Simulation summary

With r2SCAN, we obtain for Ti5Mo3 (P4/mmm) (under uniaxial strain of -0.75% in the [001] direction) an average volume per atom of 16.2 Å^3/atom.
With r2SCAN+rVV10, we obtain for La4Ni6Pt2SiGe7 (I-42m) an average volume per atom of 17.3 Å^3/atom.
With PBEsol, we obtain for ordered In0.5Al0.5P0.5As0.5 (P3m1) a mh* (harmonic average over directions) of 0.177 m₀, a G_VRH of 33.64 GPa, a Young's modulus E in the Hill approximation of 86.74 GPa, an elastic stiffness constant C11 of 116.2 GPa and an elastic stiffness constant C12 of 48.45 GPa.
Calculations on ordered Hg0.4Cd0.6Te (R3m) with Stillinger-Weber (force field) (remark: without LO-TO splitting) yield a highest Γ-point phonon frequency of 201 cm⁻¹.
Calculations on V3Ru3Ga2 (R3m) with PBEsol (remark: doubtful: the average over energy may be far from the value at the Fermi level itself, and can even change the other way) yield a density of states N(E) averaged over approximately EF ± 0.2 eV of 0.649 states/eV per atom.
Calculations on Ru4FeGa5 (P4/mmm) with PBEsol (remark: doubtful) yield a DOS spin polarization near EF of -17.38 %.
With MACE-MPA-0 (machine-learned potential), we obtain for Ga2Al2B3As7 (R3m) (at 5 GPa) an average volume per atom of 18.2 Å^3/atom.
Calculations on Ti3Co3NiPtAl2 (Cm) (under uniaxial strain of -3.6% in the [010] direction) with PBEsol+DMFT yield a largest persistent d-electron local moment in the paramagnet of 0.597 μB, a largest unscreened (instantaneous) d-shell local moment of 1.603 μB and a quasiparticle mass renormalisation of 1.576.